Calculated properties

tetragonal Ca3MgIn2 in No. 123 was studied in r²SCAN, where its formation energy equals -0.4 eV/atom. Zr3Ir2AuZn3 in P-62m was studied in r²SCAN, where its electrons per atom (filled shells, Zn 3d) equals 9.9 and its band centre from the Fermi level (filled shells, Zn 3d) equals -7.33 eV. orthorhombic SrMnHf2N4 in No. 63 was studied in r²SCAN, where its field gradient Vzz (Sr) equals -5.85 ×10²¹ V/m², its field gradient's asymmetry (Sr) equals 0.19, its quadrupole coupling size (Sr) equals 43.2 MHz, its highest NQR line (Sr) equals 7.17 MHz, its field gradient Vzz (Mn) equals 2.56 ×10²¹ V/m² and its field gradient's asymmetry (Mn) equals 0.80. cubic MnF3 (manganese(III) fluoride) in No. 221 was studied in r²SCAN+U, where its net magnetic moment equals 1.0 μB/atom. BaIr2Ge2 in I4/mmm was studied in r²SCAN, where its volume equals 21 Å³/atom. Mg2Zn2As3 in C2/m was studied in r²SCAN, where its electrons per atom (filled shells, Zn 3d) equals 10, its band centre from the valence band top (filled shells, Zn 3d) equals -7.75 eV, its electrons per atom (filled shells, As 4s) equals 1.8, its band centre from the valence band top (filled shells, As 4s) equals -11.29 eV, its electrons per atom (filled shells, As 4p) equals 4.7 and its band centre from the valence band top (filled shells, As 4p) equals -3.20 eV. Within r²SCAN, TaNb4Sb4 in I4/m is found to have a reflectance (450 nm) of 45 %, a reflectance (550 nm) of 48 %, a reflectance (633 nm) of 51 % and a reflectance (650 nm) of 51 %. rhombohedral CsK(ClO4)2 in No. 166 was studied in HSE, where its computed band gap equals 7.9 eV. Within r²SCAN+rVV10, LaTeI in Pmmn is found to have a volume of 43 Å³/atom. NaTlFe2Cl8 in C2/m was studied in r²SCAN+U+rVV10, where its field gradient Vzz (Fe) equals -2.33 ×10²¹ V/m² and its field gradient's asymmetry (Fe) equals 0.27. tetragonal KNa2BN2 in No. 139 was studied in r²SCAN shifted to the HSE06 gap, where its onset of direct absorption at 1 per μm equals 4.43 eV, its computed onset above band gap equals 1.34 eV, its onset of direct absorption at 10 per μm equals 5.60 eV, its direct absorption at 589 nm equals 0.00 per μm and its efficiency of an ideal solar cell 0.5 μm thick by direct absorption equals 0.2 %. orthorhombic CaCu3Al2 in No. 65 was studied in r²SCAN, where its states at the Fermi level per eV per atom of its element (Ca 3d) equals 0.46, its states at the Fermi level per eV per atom of its element (Cu 3d) equals 0.10 and its states at the Fermi level per eV per atom of its element (Al 3p) equals 0.46. orthorhombic Ba12MgZn5 in No. 71 was studied in r²SCAN, where its states at the Fermi level equals 0.73 per eV per atom. Within r²SCAN, monoclinic Ba3Pt2O7 in No. 9 is found to have a nearest neighbours (Pt–O) of 1.90 Å and a nearest neighbours (Ba–O) of 2.56 Å. Within r²SCAN shifted to the HSE06 gap, triclinic Sr2Zn(SeO3)3 in No. 2 is found to have a refractive index at 589 nm (at 47° from a) of 1.82, a refractive index at 589 nm (at 38° from b) of 1.84 and a refractive index at 589 nm (at 46° from c) of 1.87. HoV6Sn6 in P6/mmm was studied in r²SCAN, where its reflectance (450 nm) equals 42 %, its reflectance (550 nm) equals 45 %, its reflectance (633 nm) equals 47 % and its reflectance (650 nm) equals 48 %. orthorhombic Sc3Rh2Al9 in No. 71 was studied in r²SCAN, where its formation energy equals -0.7 eV/atom. Within r²SCAN+rVV10, tetragonal BaBiTe2F in No. 129 is found to have a nearest neighbours (Ba–F) of 2.66 Å and a nearest neighbours (Bi–Te) of 2.84 Å. orthorhombic TmTe3 (thulium tritelluride) in No. 63 was studied in r²SCAN+rVV10, where its wavelength (dip in reflectance) equals 460 nm and its reflectance (dip in reflectance) equals 25 %. NbCr2B4 in Immm was studied in r²SCAN, where its states at the Fermi level equals 0.40 per eV per atom. Ti6NiPd5 in C2/m was studied in r²SCAN, where its mean Bader basin volume (Ti) equals 10.7 Å³, its mean Bader basin volume (Ni) equals 16.4 Å³ and its mean Bader basin volume (Pd) equals 20.0 Å³. Within r²SCAN+rVV10, monoclinic Li3TeI in No. 11 is found to have an energy above hull of 37 meV/atom, a cohesive energy of 2.98 eV/atom, a density of 3.39 g/cm³ and a formation energy with spin-orbit coupling of -1.205 eV/atom. Within r²SCAN, monoclinic DySCl in No. 14 is found to have a field gradient Vzz (S) of 1.01 ×10²¹ V/m², a field gradient's asymmetry (S) of 0.82, a quadrupole coupling size (S) of 1.70 MHz, a highest NQR line (S) of 0.942 MHz, a field gradient Vzz (Cl) of -5.82 ×10²¹ V/m² and a field gradient's asymmetry (Cl) of 0.75. Within r²SCAN, Ca2GaSi2 in C2/m is found to have a formation energy of -0.5 eV/atom.